[r2SCANh] SnGe3Si (space group Cm): calculated smallest direct gap = 1.19 eV, calculated band gap with SOC = 1.12 eV, density = 4.93 g/cm³, E_compound − E_competing phases = 49 meV/atom
[HSE06] PbGa3Te3I2 (space group #156): calculated smallest direct gap = 1.27 eV, calculated band gap with SOC = 0.94 eV
[r2SCANh] CaZnO2 (space group #62): calculated smallest direct gap = 3.60 eV, density = 4.83 g/cm³, E_compound − E_competing phases = 37 meV/atom
[HSE06] Bi2O3 (bismuth sesquioxide) (space group #227): calculated smallest direct gap = 4.22 eV [lab value: Bi2O3 (β, tetragonal, P-421c): band gap = 2.58 eV]